According to HISS, an As dangling bond (backed by two Ga and one As) with O in place of the As near the interface of Al2O3 on As-terminated GaAs(001) (1.2 Å into the GaAs from interface 2, the lower As-terminated (001) face of GaAs against Al2O3) (remark: one site in one model; one charge is only metastable; the defect moves or rebonds away from this site; the same calculation in HSE06 missed its lab check) has a Fermi level position above the GaAs VBM where the stable charge state changes between +2 and +1 of -0.37 eV.